the gas-phase reaction Al(iBu)3 + NH3 → Al(iBu)2(NH2) + isobutane was studied in ωB97M-V//PBE0-D3(BJ) (remark: not checked against measurements), where its reaction enthalpy ΔH_r at T = 298 K equals -100.5 kJ/mol, its Δ_rG (298 K, 1 bar) equals -108 kJ/mol, its Δ_rG (500 K, 1 bar) equals -116 kJ/mol and its Δ_rG (700 K, 1 bar) equals -124 kJ/mol. A Ga atom (neighbours O at 1.86, 1.86, 1.87 and 1.98 Å; H at 1.81 Å; nearest metal In at 2.97 Å; 1.81 Å from the defect) at interstitial H (charge -1; as H on metal; nearest metals Ga at 1.8 Å, In at 1.9 Å, In at 2.7 Å, Ga at 2.9 Å and Ga at 3.4 Å) in a-In-Ga-O (cation ratio In:Ga = 1:2) was studied in r²SCAN (remark: not checked against measurements; a learned potential made the glass; usually not the lowest form at this charge; without the cell's charged background, about 0.2 eV higher per unit of positive charge; with the core hole its sign may differ), where its initial-state Ga 1s core-level binding energy shift relative to the Ga average in the defect-free film equals -0.42 eV and its initial-state Ga 1s core-level binding energy shift relative to the same atom in the defect-free structure equals -0.13 eV. Within r²SCAN-D4//ωB97X-D3(BJ), the gas-phase dissociative electron attachment e⁻ + SiEt(NMe2) → SiEt + NMe2⁻ (remark: not checked against measurements) is found to have a thermodynamic energy threshold E_thr at 0 K of 3.36 eV. Within harmonic transition-state theory on r²SCAN+rVV10//rev-vdW-DF2, the elementary step CH2CHCH* → CHCHCH* + H* at the Co/Si-terminated (110) surface of CoSi2 (remark: the same calculation in rev-vdW-DF2 missed its lab check on barriers) is found to have a log10 of the rate constant of the forward reaction in s⁻¹ at 200 °C of 5.4, a log10 of the rate constant of the forward reaction in s⁻¹ at 300 °C of 6.8, a log10 of the rate constant of the forward reaction in s⁻¹ at 400 °C of 7.8 and a log10(k_rev/s⁻¹) at 300 °C, per site at unit coverages of 1.5. Within RPBE//r²SCAN+rVV10, an inhibitor layer of butylphosphonic acid (bound by BuPO3H2 → PC4H10O3* + ½ H2) on TiN(100) (clean surface) (1.78 nm² cell) (remark: r2SCAN+rVV10 missed its lab check on layers' densities and losses; its electronic state is in doubt) is found to have a coverage-dependent reaction energy per added molecule (0 to 0.6 molecules per nm²) of -1.40 eV, a coverage-dependent reaction energy per added molecule (0.6 to 1.1 molecules per nm²) of -1.96 eV, a coverage-dependent reaction energy per added molecule (1.1 to 1.7 molecules per nm²) of -1.39 eV, a coverage-dependent reaction energy per added molecule (1.7 to 2.2 molecules per nm²) of -1.69 eV, a coverage-dependent reaction energy per added molecule (2.2 to 3.4 molecules per nm²) of -1.14 eV and a coverage-dependent reaction energy per added molecule (3.4 to 3.9 molecules per nm²) of -2.28 eV. The point defect C_{As} in c-boron monoarsenide (charge -1) was studied in r²SCAN, where its interatomic separation r(C-B) for the 4 B atoms closest to C equals 1.72 Å and its C–B bond-stretching force constant (4 nearest B neighbours) equals 5.4 eV/Å². Within HSE06, interstitial Pd in monoclinic HfO2 [P21/c] (remark: a lower state may be missing; a charge may not be stable; this method missed its lab check on levels) is found to have a spectral width of the emission at T = 300 K (h⁺ capture, initial q = +1) of 0.76 eV. A Zn atom (neighbours O at 1.90, 1.94 and 1.98 Å; nearest metal In at 2.93 Å; 2.08 Å from the defect) at an O vacancy (charge +1; the missing O was bonded to 1 Ga and 3 Zn; nearest metals Ga at 1.9 Å, Zn at 2.1 Å, Zn at 2.8 Å, Zn at 3.1 Å and Ga at 3.3 Å) in a-InGaZnO4 model prepared by cooling at 3 K/ps was studied in HSE06 on r²SCAN geometries (remark: not checked against measurements; a learned potential made the glass; it may ionize in a larger cell; the isotropic part lacks core polarization; this form is never the stable one in HSE06), where its a_iso(⁶⁷Zn) equals 39.2 MHz, its ⁶⁷Zn hyperfine principal value (smallest in magnitude) equals 35.7 MHz, its principal value of A(⁶⁷Zn) with the second-largest magnitude equals 37.9 MHz and its ⁶⁷Zn hyperfine coupling A_zz (largest-magnitude principal value) equals 43.9 MHz.